Computed values

Sc₃SnB (scandium tin boride) (No. 221), holes in the valence band by r2SCAN + SOC (remark: The undoped crystal's own electrons and holes change the coefficient by 10 μV/K or more up to 10²¹ per cm³ at 300 K, up to 10²¹ at 600 K and up to 10²¹ at 900 K, and the second set's often at heavier doping and lower temperature too. Those values hang on the overlap, and on giving electrons and holes the same relaxation time. r2SCAN can close a real gap. HSE06 gives these bands no gap) → Seebeck coefficient (1e+18 cm⁻³ doping, 600 K) 37 μV K⁻¹, Seebeck coefficient (1e+19 cm⁻³ doping, 600 K) 37 μV K⁻¹, Seebeck coefficient (1e+20 cm⁻³ doping, 600 K) 39 μV K⁻¹, Seebeck coefficient (1e+21 cm⁻³ doping, 600 K) 47 μV K⁻¹
rhodium trifluoride (RhF₃) (No. 167), holes in the valence band by r2SCAN + SOC (remark: The undoped crystal's own electrons and holes change the coefficient by 10 μV/K or more up to 10¹⁸ per cm³ at 900 K, and the second set's often at heavier doping and lower temperature too. Those values hang on the gap, and on giving electrons and holes the same relaxation time. r2SCAN usually makes a gap too narrow. HSE06 gives these bands a gap of 3.12 eV) → Seebeck coefficient (1e+18 cm⁻³ doping, 600 K) 811 μV K⁻¹, Seebeck coefficient (1e+19 cm⁻³ doping, 600 K) 613 μV K⁻¹, Seebeck coefficient (1e+20 cm⁻³ doping, 600 K) 417 μV K⁻¹, Seebeck coefficient (1e+21 cm⁻³ doping, 600 K) 234 μV K⁻¹